With hybrid DFT (HSE06), we obtain for IrMo₃ (#223) ([111] axis strained by +2%, remaining dimensions unchanged) a density of states within about 0.2 eV of the Fermi level of 0.839 states/eV per atom, an energy relative to the unstrained cell of 7.950 meV/atom and a uniaxial stress, positive in tension of 8.156 GPa.
With hybrid DFT (HSE06), we obtain for Zn₂ScMg (#225) a density of states within about 0.2 eV of the Fermi level of 0.305 states/eV per atom and a mean Fermi velocity of 8.582 10⁵ m/s.
Calculations on In2AuAg (Fm-3m) with HSEsol yield a density of states within about 0.2 eV of the Fermi level of 0.349 states/eV per atom.
Calculations on Mg₃Si₂ (#127) with DFT (PBEsol) yield a density of states within about 0.2 eV of the Fermi level of 0.275 states/eV per atom.